First-principles data

Within HSE06 on r²SCAN geometries, an O atom (bonded to 2 In and 1 Ga; 2.64 Å from the defect) at an O vacancy holding one H (charge -1; as H on metal; the missing O was bonded to 3 In and 1 Ga; nearest metals Ga at 1.5 Å, In at 2.4 Å, In at 2.4 Å, In at 2.5 Å and Ga at 3.6 Å) in non-crystalline In-Ga oxide of metal composition In:Ga = 1:1 (remark: such values missed their lab check; a learned potential made the glass; it may ionize in a larger cell; metals trap two of the electrons, and in HSE06 such forms are almost never as stable as charge +1) is found to have a quadrupole coupling C_Q of ¹⁷O of 5.27 MHz.
Zn on Ga's site next to a vacancy of Ga in zinc-blende GaAs [F-43m] (net spin 2 μB at charge 0 and 1 μB at charge -1) was studied in HISS (remark: the same atoms are lower as another defect; it has rearranged away from the named sites; such values missed their lab check), where its relaxation energy (charge 0, from the geometry of charge -1) equals 0.62 eV and its relaxation energy (charge -1, from the geometry of charge 0) equals 0.70 eV.
Within LAK on r²SCAN geometries, an O atom (bonded to 1 In, 2 Ga and 1 Zn; 3.36 Å from the defect) at an O vacancy with one H 2.3 Å away (charge +1; as H on metal; the missing O was bonded to 1 In, 1 Ga and 2 Zn; the metals nearest to the vacant site are Ga at 2.0 Å, Zn at 2.2 Å, Zn at 2.4 Å, In at 3.0 Å and Ga at 3.1 Å) in amorphous InGaZnO4 (remark: such values missed their lab check; a learned potential made the glass; the sign means little, as η is near 1) is found to have a quadrupole coupling C_Q of ¹⁷O of 1.82 MHz.
An O atom (in C2F3O2; bonded to C, and to Zr of the surface; one of 2 alike) of reacted CF3COOH (split into C2F3O2 (on Zr) and H (on O)) on bare monoclinic ZrO2(-111) (coverage 0.75 per nm²) was studied in r²SCAN+rVV10 (remark: other products may be lower), where its bond length O-C equals 1.24 Å, its bond length O-Zr (to the surface) equals 2.23 Å and its height above the adsorbate-free surface's top heavy atom equals 0.9 Å.
Within harmonic transition-state theory on r²SCAN+rVV10//rev-vdW-DF2, the reaction ScCp2Cl* + Si* → ScCp2* + SiCl* on Sc/Si-terminated ScSi(010) (axes c < a < b) (remark: the same calculation in rev-vdW-DF2 missed its lab check on barriers; a bond is so stretched that an adsorbate may be little more than its pieces; no saddle, and the path may rise further) is found to have a log10 of the backward rate constant in s⁻¹ (300 °C, per site at unit coverages) of -0.3.
Within r²SCAN, a Li–Y defect pair (Li_Al–Y_Al) in 2H-aluminium nitride (ground-state structure at each charge state q) (remark: not checked against measurements) is found to have a lowest principal value of the elastic dipole (positive if it expands the crystal) (charge -1, Fermi level at the valence band top) of 2.8 eV, a middle principal value of the elastic dipole (positive if it expands the crystal) (charge -1, Fermi level at the valence band top) of 27.3 eV and a highest principal value of the elastic dipole (positive if it expands the crystal) (charge -1, Fermi level at the valence band top) of 28.8 eV.
Within r²SCAN, a N–vacancy defect pair (N_i–Vac_Sc) in Al2Sc [Fd-3m] (in a hole beside the vacant site) is found to have a relaxation volume (192-site supercell) of 9.1 Å³, a distance from the defect atom to the nearest Al atom of 1.87 Å and a distance from the N defect atom to the center of the vacant site of 3.19 Å.
the splitting of surface-bound CH3CH(CH3)OH into surface-bound CH3CH(CH2)OH and one hydrogen adatom on iridium (111) precovered with methylcyclopentadienyl at an areal density of 1.9 nm⁻² (in-plane cell area 1.61 nm²) was studied in harmonic transition-state theory on r²SCAN+rVV10//rev-vdW-DF2 (remark: the same calculation in rev-vdW-DF2 missed its lab check on clean surfaces' barriers; may be too fast, as any rise to the separated fragments isn't counted), where its log10 of the forward rate constant in s⁻¹ (200 °C) equals 6.3, its log10 of the forward rate constant in s⁻¹ (300 °C) equals 7.3 and its log10 of the forward rate constant in s⁻¹ (400 °C) equals 7.9.
An O atom (bonded to 1 In, 1 Ga and 1 Zn at 1.83 to 2.08 Å) in a-InGaZnO (In:Ga:Zn = 5:1:3) (sample 6, generated by quenching, no defect introduced) was studied in HSE06 on r²SCAN geometries (remark: such values missed their lab check; a learned potential made the glass), where its quadrupole coupling C_Q of ¹⁷O equals 3.99 MHz.
Within PW6B95-D3(BJ)//ωB97X-D3(BJ), the BBr3···CH3C(O)OH precursor complex on the gas-phase protolysis pathway to BBr2OC(CH3)(O) + HBr (singlet state) (remark: not checked against measurements) is found to have an enthalpy at 298 K relative to the separated reactants of -59.3 kJ/mol.
Within LAK ΔSCF on r²SCAN geometries, a Zn atom (neighbours O at 1.91, 1.99 and 2.11 Å; H at 1.63 Å; nearest metal Zn at 2.67 Å; 1.63 Å from the defect) at an O vacancy holding one H (charge +1; as H on metal; the missing O was bonded to 1 In and 3 Zn; nearest metals Zn at 1.9 Å, Zn at 1.9 Å, In at 2.4 Å, Zn at 2.8 Å and In at 3.0 Å) in amorphous In-Zn oxide (In:Zn = 1:2) (remark: not checked against measurements; a learned potential made the glass; includes a lasting rearrangement of the glass; without the cell's charged background, about 0.2 eV higher per unit of positive charge) is found to have a core-level Zn 2p binding-energy shift (relative to its element's mean in the defect-free film) of 0.42 eV.
Within r²SCAN+rVV10//rev-vdW-DF2, AlI3 adsorbed on the Al-terminated Al3Ti(110) surface pre-covered by 10.0 Cl nm⁻² (in-plane cell area 1.4 nm²) (remark: the same calculation in rev-vdW-DF2 missed its lab check on clean surfaces; the surface itself rearranges; an adsorbed state may be short-lived; it may split as it lands; the layer has a lower arrangement that the search missed; may include a further rebuilding of the surface; it binds differently on the clean surface) is found to have a change in adsorption energy from the clean surface (positive if weaker) of 1.51 eV.
An Ir-on-In substitution (Ir_In) in cubic diindium trioxide (charge +1, spin 1/2, on the In site with 6 O at a mean 2.18 Å, about Ci symmetry, nucleus: In with 6 O at 2.11 to 2.22 Å, 3.83 Å from the atom with the most spin, mean of 4 alike) was studied in DD-PBE0 on HSE06 geometries (remark: the isotropic part lacks core polarization), where its isotropic ¹¹⁵In hyperfine coupling a equals 9.33 MHz and its axial ¹¹⁵In hyperfine coupling b (A∥ = a + 2b) equals 1.14 MHz.
Within r²SCAN ΔSCF on r²SCAN+rVV10 geometries, an F atom (bonded to Si, and to Ga of the surface; F-Si 1.76 Å, F-surface Ga 2.04 Å) of intact adsorbed SiF4 on bare GaN(10-10) (coverage 1.01 per nm²) (remark: its lab check passed, but had no case like this; partly dissociated, with a bond stretched by over 18%) is found to have a core-level F 1s binding energy (from the vacuum level of the adsorbate-free surface, calibrated to one measured line) of 691.20 eV.
Within RPBE//rev-vdW-DF2, the reaction CH3OH* → CH2OH* + H* on Ru(10-15) precovered with 1.2 DMPD per nm² (1.69 nm² cell, dmpd: 2,4-dimethylpentadienyl) (remark: any barrier to entering the layer is left out) is found to have an energy of the transition state relative to the gas-phase reactant of 0.38 eV.
Within r²SCAN+rVV10//rev-vdW-DF2, the reaction Si3H8* + I* → SiH3SiH2SiH2* + HI* on Mo/Si-terminated tetragonal MoSi2(110) (remark: the same calculation in rev-vdW-DF2 missed its lab check; an adsorbate has partly split) is found to have an activation barrier from the separately adsorbed reactants of 1.24 eV.
Within HSE06, a N-on-B antisite (N_B) in boron nitride [F-43m] (spin-polarized, total moment 1 μB at charge state -1 and 0 μB at charge state -2, not the lowest-energy structure but a metastable one at charge state -2) (remark: such barriers missed their lab check, and real ones can be far lower) is found to have a classical capture barrier from the configuration-coordinate curves (electron capture at charge -1) of 0.07 eV and a Marcus capture barrier (electron capture at charge -1) of 0.06 eV.
Sn diffusion by exchange with a vacancy in molybdenum monophosphide [P-6m2] (occupying the P lattice site, associated with a missing P atom) was studied in PBEsol on r²SCAN geometries (remark: not checked against measurements; activation energies built on it missed their lab check), where its migration barrier (within the (001) plane) equals 2.17 eV, its upper bound on the migration barrier (in all three dimensions) equals 4.21 eV and its top of the highest hop in which the guest moves (above the lowest guest-vacancy pair) equals 2.17 eV.
A Ni-on-Ti substitution (Ni_Ti) in antiferrodistortive strontium titanium trioxide (N↑ − N↓ equivalent to 1 μB at q = -1 and 2 μB at q = -2) was studied in DD-r²SCAN (remark: one charge is never the lowest (negative U); depends on the cell's size; may include a distortion of the host itself; such values missed their lab check), where its relaxation energy (charge -1, from the geometry of charge -2) equals 1.05 eV, its Huang Rhys factor (charge -1, from the geometry of charge -2) equals 25, its effective phonon energy (charge -1, along the -1/-2 configuration coordinate) equals 35 meV, its relaxation energy (charge -2, from the geometry of charge -1) equals 1.25 eV, its Huang Rhys factor (charge -2, from the geometry of charge -1) equals 27 and its effective phonon energy (charge -2, along the -1/-2 configuration coordinate) equals 40 meV.
Within PBEsol on r²SCAN geometries, a Mo-on-Si substitution (Mo_Si) in titanium carbosilicide [P63/mmc] (remark: not checked against measurements) is found to have a solution energy (against bulk Mo and bulk Si) of 2.06 eV.
An Y-on-Ni substitution (Y_Ni) in trinickel silicide [Pm-3m] was studied in RPBE on r²SCAN geometries (remark: not checked against measurements), where its solution energy (against bulk Y and bulk Ni) equals 1.96 eV.
the protolytic elimination of HF from HfCl3F + HCl to form HfCl4 in the gas phase was studied in ωB97M-V//ωB97X-D3(BJ), where its Eckart tunneling factor at the highest transition state (100 °C) equals 1.1, its Eckart tunneling factor at the highest transition state (200 °C) equals 1, its Eckart tunneling factor at the highest transition state (300 °C) equals 1 and its Eckart tunneling factor at the highest transition state (400 °C) equals 1.
Within PBEsol, Cu on Si at the coincident-site interface of tetragonal MoSi2 (110) and bcc Ta (110) (area per solute 1.06 nm², surface cell ratio 3:7, relative rotation 24.7°, residual Ta strain 1.4% / -3.1%) (remark: the same calculation in r2SCAN missed its lab check; an idealized interface, with no sites tried inside the Ta; the conductor would break within itself first) is found to have a Rice-Wang change in the work of separation per solute atom (negative if embrittling) (solute on the Ta fracture surface) of 0.34 eV.
Within HSE06, a Lu–S defect pair (Lu_Hf–S_O) in monoclinic hafnium(IV) oxide (charge 0, spin 1/2, on the O site with 3 Hf at a mean 2.08 Å, about C1 symmetry, nucleus: O with 3 Hf at 2.12 to 2.24 Å and 1 Lu at 2.29 Å, 2.89 Å from the atom with the most spin) (remark: this charge is never the stable one) is found to have an isotropic ¹⁷O hyperfine coupling a of -14.9 MHz, an axial ¹⁷O hyperfine coupling b (A∥ = a + 2b) of -6.28 MHz, a quadrupole coupling eQVzz/h of ¹⁷O of 0.27 MHz, a field-gradient asymmetry η of 0.73, a net spin on the atom (in its Voronoi cell) of 0.042 electrons and a net s spin on the atom (in its PAW sphere) of 0.002 electrons.
the product complex of the gas-phase ligand exchange SiF4 + Al(N(CH3)2)3 → SiF3N(CH3)2 + Al(N(CH3)2)2F (singlet state) was studied in PW6B95-D3(BJ)//ωB97X-D3(BJ) (remark: not checked against measurements), where its enthalpy at 298 K relative to the separated reactants equals -150.4 kJ/mol.
Within HSE06, a C–F defect pair (C_Si–F_i) in quartz (silicon(IV) oxide) [P3221] (N↑ − N↓ equivalent to 0 μB at q = +1 and 1 μB at q = 0) (remark: the same atoms are lower as another defect; it has rearranged away from the named sites) is found to have a transition level above valence band (+1/0) of 3.07 eV and a transition level below conduction band (+1/0) of 4.75 eV.
the reaction SiHCl3* → SiHCl2* + Cl* on Si-terminated NbSi2(10-12) precovered with 7.8 CH3 per nm² (in-plane cell area 1.53 nm²) was studied in harmonic transition-state theory on RPBE//rev-vdW-DF2 (remark: the barrier may be too high, as the path starts above the reactants' lowest state; the surface itself rearranges; the layer rearranges into a higher form than its reference, and a lower one may exist; may include a further rebuilding of the surface; the barrier may be too low, as DFT didn't follow the whole path), where its log10 of the reaction probability per collision from the gas (300 °C, if the layer doesn't block it) equals -31.0.
Within PBEsol on r²SCAN+rVV10 geometries, tetragonal-phase (P4mm) KNbO3(001) with NbO2-terminated SrNbO3(001) top and bottom contacts shorted together (17 cation planes thick, ending in KO, cubic perovskite SrNbO3 strained to fit the film, started as one domain, polarity named as it started) (remark: not checked against measurements; the film split into two opposed domains, so its polarization and field are only means; sensitive to the k-mesh; carriers spilled into the film in r2SCAN+rVV10, so barriers and fields reflect a pinned band edge, not the interface; rough, as the potential in the film isn't linear) is found to have an out-of-plane electric field in the film (negative if it opposes the polarization) of 0.0 MV/cm.
Within B3LYP-D4/C-PCM, the transition state in the aqueous cleavage of the Ge-Ge bond of GeH2(GeH3)-GeH3 (a cluster model of germanium) by HF2⁻ (1 further explicit water, etchant at 1 mol/L, direct path with no adduct; at this point: 2 Ge-F bonds form, Ge-Ge breaks and H transfer) is found to have a Ge-Ge distance (bond to the leaving group) of 3.918 Å and a magnitude of the imaginary frequency of 49 cm-1.
Within harmonic transition-state theory on RPBE//rev-vdW-DF2, cleavage of SiH3N(CH3)2* into SiH2N(CH3)2* and H* on CoSi(100) with Co/Si termination and 1.9 preadsorbed Cp per nm² (in-plane cell area 1.56 nm²) (remark: it may split as it lands; may be too fast, as any rise to the separated fragments isn't counted) is found to have a log10 of the forward rate constant in s⁻¹ (200 °C) of 13.0, a log10 of the forward rate constant in s⁻¹ (300 °C) of 13.0 and a log10 of the forward rate constant in s⁻¹ (400 °C) of 13.1.
the MnP-type RhSi(011) slab with one Rh-for-Si substitution 1.4 Å from its Si-terminated surface (indexed with b < a < c) was studied in RPBE on rescaled rev-vdW-DF2 geometries (remark: the same calculation in rev-vdW-DF2 missed its lab check on pure metals), where its substitution energy (Rh taken from solid Rh, Si returned to solid Si) equals 2.76 eV and its segregation energy (from the like site 4.2 Å deep, negative if this site is favored) equals -0.45 eV.
the second intermediate in the aqueous cleavage of the Si-N bond of Si(OH)3-NHSi(OH)3 (a cluster model of silicon nitride) by H3PO4 (3 further explicit waters, etchant at 1 mol/L, associative path; at this point: adduct) was studied in ωB97M-V/SMD//B3LYP-D4, where its Si-N Wiberg bond order (bond to the leaving group) equals 0.43, its intrinsic atomic orbital charge on the central Si equals 1.87 e and its intrinsic atomic orbital charge on the leaving N equals -0.97 e.